DFT results

When In8Ga6Sn in R-3, no. 148 is calculated with r²SCAN, the unscreened free-carrier plasma energy ħω_p is 5.79 eV, the minimum Drude plasma frequency over polarization directions is 5.53 eV, the lowest plasmon excitation energy is 11.99 eV, the Q_LSP (−ε′/ε″) at 633 nm is 1.6, the solar absorptance of an opaque sample is 15 % and the fraction of daylight transmitted by a 10-nm-thick film is 12 %.

When SrCaAl2 in Cmcm, no. 63 is calculated with r²SCAN, the unscreened free-carrier plasma energy ħω_p is 2.37 eV, the minimum Drude plasma frequency over polarization directions is 1.90 eV, the lowest plasmon excitation energy is 10.29 eV, the Q_LSP (−ε′/ε″) at 633 nm is 0.53, the solar absorptance of an opaque sample is 45 % and the fraction of daylight transmitted by a 10-nm-thick film is 38 %.

When Y5PdAl4 in P4/mmm, no. 123 is calculated with r²SCAN, the unscreened free-carrier plasma energy ħω_p is 3.17 eV, the minimum Drude plasma frequency over polarization directions is 2.16 eV, the lowest plasmon excitation energy is 13.09 eV, the Q_LSP (−ε′/ε″) at 633 nm is 0.07, the solar absorptance of an opaque sample is 42 % and the fraction of daylight transmitted by a 10-nm-thick film is 19 %.

When LiRhGa5 in P4/mmm, no. 123 is calculated with r²SCAN, the unscreened free-carrier plasma energy ħω_p is 5.86 eV, the minimum Drude plasma frequency over polarization directions is 5.62 eV, the lowest plasmon excitation energy is 14.78 eV, the Q_LSP (−ε′/ε″) at 633 nm is 0.33, the solar absorptance of an opaque sample is 31 % and the fraction of daylight transmitted by a 10-nm-thick film is 18 %.

We ran r²SCAN on Hf2CrIn in P4/mmm, no. 123 and found that its unscreened free-carrier plasma energy ħω_p is 3.20 eV, its minimum Drude plasma frequency over polarization directions is 1.90 eV, its lowest plasmon excitation energy is 15.68 eV, its solar absorptance of an opaque sample is 48 %, its fraction of daylight transmitted by a 10-nm-thick film is 18 % and its width of the hyperbolic region is 0.00 eV.

When Ca4PdCu in C2/c, no. 15 is calculated with r²SCAN, the unscreened free-carrier plasma energy ħω_p is 3.05 eV, the minimum Drude plasma frequency over polarization directions is 2.64 eV, the lowest plasmon excitation energy is 9.69 eV, the Q_LSP (−ε′/ε″) at 633 nm is 1.5, the solar absorptance of an opaque sample is 31 % and the fraction of daylight transmitted by a 10-nm-thick film is 55 %.

When MgTaZn2 in P4/mmm, no. 123 is calculated with r²SCAN, the unscreened free-carrier plasma energy ħω_p is 4.63 eV, the minimum Drude plasma frequency over polarization directions is 3.55 eV, the lowest plasmon excitation energy is 15.45 eV, the solar absorptance of an opaque sample is 42 %, the fraction of daylight transmitted by a 10-nm-thick film is 21 % and the width of the hyperbolic region is 0.00 eV.

When Au8Ga3 in Cmmm, no. 65 is calculated with r²SCAN, the unscreened free-carrier plasma energy ħω_p is 6.78 eV, the minimum Drude plasma frequency over polarization directions is 6.43 eV, the Q_LSP (−ε′/ε″) at 633 nm is 2.0, the solar absorptance of an opaque sample is 18 %, the fraction of daylight transmitted by a 10-nm-thick film is 34 % and the width of the hyperbolic region is 0.00 eV.

When Sc4Ru5Ga in P4/mmm is calculated with r²SCAN, the unscreened free-carrier plasma energy ħω_p is 5.95 eV, the minimum Drude plasma frequency over polarization directions is 4.55 eV, the lowest plasmon excitation energy is 11.56 eV, the solar absorptance of an opaque sample is 40 %, the fraction of daylight transmitted by a 10-nm-thick film is 38 % and the width of the hyperbolic region is 0.00 eV.

We ran r2SCAN+rVV10 on Nb2PtSe2S4 in C2/m, no. 12 and found that its unscreened free-carrier plasma energy ħω_p is 2.38 eV, its minimum Drude plasma frequency over polarization directions is 0.35 eV, its lowest plasmon excitation energy is 21.57 eV, its solar absorptance of an opaque sample is 64 %, its fraction of daylight transmitted by a 10-nm-thick film is 45 % and its width of the hyperbolic region is 0.73 eV.

We ran r²SCAN on Mo2IrB2 in P4/mbm, no. 127 and found that its unscreened free-carrier plasma energy ħω_p is 3.72 eV, its minimum Drude plasma frequency over polarization directions is 2.64 eV, its solar absorptance of an opaque sample is 42 %, its fraction of daylight transmitted by a 10-nm-thick film is 15 %, its width of the hyperbolic region is 0.00 eV and its absorptive part ε_2 of the interband dielectric function averaged from 800 to 2500 nm is 42.

We ran r²SCAN on Ca2MgIr3Si4 in P-4m2, no. 115 and found that its unscreened free-carrier plasma energy ħω_p is 4.32 eV, its minimum Drude plasma frequency over polarization directions is 3.06 eV, its lowest plasmon excitation energy is 17.74 eV, its Q_LSP (−ε′/ε″) at 633 nm is 0.95, its solar absorptance of an opaque sample is 35 % and its fraction of daylight transmitted by a 10-nm-thick film is 41 %.

We ran r²SCAN on Hf2PtN in Cmcm and found that its unscreened free-carrier plasma energy ħω_p is 4.19 eV, its minimum Drude plasma frequency over polarization directions is 2.99 eV, its lowest plasmon excitation energy is 15.07 eV, its solar absorptance of an opaque sample is 45 %, its fraction of daylight transmitted by a 10-nm-thick film is 26 % and its width of the hyperbolic region is 0.00 eV.

We ran r²SCAN on Ca3Ru2Zn9 in Immm, no. 71 and found that its unscreened free-carrier plasma energy ħω_p is 3.29 eV, its minimum Drude plasma frequency over polarization directions is 1.86 eV, its lowest plasmon excitation energy is 13.19 eV, its Q_LSP (−ε′/ε″) at 633 nm is 0.39, its solar absorptance of an opaque sample is 35 % and its fraction of daylight transmitted by a 10-nm-thick film is 26 %.

When Sr2Pd4SnGe3 in P-4m2 is calculated with r²SCAN, the unscreened free-carrier plasma energy ħω_p is 4.85 eV, the minimum Drude plasma frequency over polarization directions is 2.81 eV, the lowest plasmon excitation energy is 12.63 eV, the Q_LSP (−ε′/ε″) at 633 nm is 1.1, the solar absorptance of an opaque sample is 32 % and the fraction of daylight transmitted by a 10-nm-thick film is 43 %.

We ran r²SCAN on BaRh2Sn in P63/mmc, no. 194 and found that its unscreened free-carrier plasma energy ħω_p is 4.11 eV, its minimum Drude plasma frequency over polarization directions is 1.43 eV, its lowest plasmon excitation energy is 10.46 eV, its solar absorptance of an opaque sample is 45 %, its fraction of daylight transmitted by a 10-nm-thick film is 36 % and its width of the hyperbolic region is 0.07 eV.

When TaNb2Ru5 in Pbam, no. 55 is calculated with r²SCAN, the unscreened free-carrier plasma energy ħω_p is 3.34 eV, the minimum Drude plasma frequency over polarization directions is 2.67 eV, the lowest plasmon excitation energy is 10.93 eV, the solar absorptance of an opaque sample is 41 %, the fraction of daylight transmitted by a 10-nm-thick film is 10 % and the width of the hyperbolic region is 0.00 eV.

We ran r²SCAN on Ti4WPd3 in P4/mmm, no. 123 and found that its unscreened free-carrier plasma energy ħω_p is 3.94 eV, its minimum Drude plasma frequency over polarization directions is 2.82 eV, its lowest plasmon excitation energy is 11.78 eV, its Q_LSP (−ε′/ε″) at 633 nm is 0.15, its solar absorptance of an opaque sample is 38 % and its fraction of daylight transmitted by a 10-nm-thick film is 27 %.

When NiSc2N2 in I4/mmm, no. 139 is calculated with r²SCAN, the unscreened free-carrier plasma energy ħω_p is 2.45 eV, the minimum Drude plasma frequency over polarization directions is 1.61 eV, the lowest plasmon excitation energy is 12.59 eV, the solar absorptance of an opaque sample is 58 %, the fraction of daylight transmitted by a 10-nm-thick film is 54 % and the width of the hyperbolic region is 0.00 eV.

We ran r²SCAN on Mg4RuGa5 in I4mm, no. 107 and found that its unscreened free-carrier plasma energy ħω_p is 3.77 eV, its minimum Drude plasma frequency over polarization directions is 3.40 eV, its lowest plasmon excitation energy is 13.98 eV, its Q_LSP (−ε′/ε″) at 633 nm is 0.25, its solar absorptance of an opaque sample is 35 % and its fraction of daylight transmitted by a 10-nm-thick film is 14 %.

When Y3GeSe2 in P-3m1, no. 164 is calculated with r²SCAN, the unscreened free-carrier plasma energy ħω_p is 3.94 eV, the minimum Drude plasma frequency over polarization directions is 3.80 eV, the lowest plasmon excitation energy is 16.10 eV, the solar absorptance of an opaque sample is 61 %, the fraction of daylight transmitted by a 10-nm-thick film is 45 % and the width of the hyperbolic region is 0.00 eV.

When Y2Cu3AuGa4 in P-4m2, no. 115 is calculated with r²SCAN, the unscreened free-carrier plasma energy ħω_p is 5.88 eV, the minimum Drude plasma frequency over polarization directions is 5.52 eV, the lowest plasmon excitation energy is 13.87 eV, the Q_LSP (−ε′/ε″) at 633 nm is 0.83, the solar absorptance of an opaque sample is 35 % and the fraction of daylight transmitted by a 10-nm-thick film is 38 %.

We ran r²SCAN on Mn2FeNi in I-4m2 and found that its unscreened free-carrier plasma energy ħω_p is 4.37 eV, its minimum Drude plasma frequency over polarization directions is 4.05 eV, its lowest plasmon excitation energy is 12.37 eV, its solar absorptance of an opaque sample is 42 %, its fraction of daylight transmitted by a 10-nm-thick film is 17 % and its width of the hyperbolic region is 0.00 eV.

We ran r²SCAN on NbFe4Ru in F-43m, no. 216 and found that its unscreened free-carrier plasma energy ħω_p is 3.30 eV, its lowest plasmon excitation energy is 9.69 eV, its solar absorptance of an opaque sample is 39 %, its fraction of daylight transmitted by a 10-nm-thick film is 13 % and its absorptive part ε_2 of the interband dielectric function averaged from 800 to 2500 nm is 45.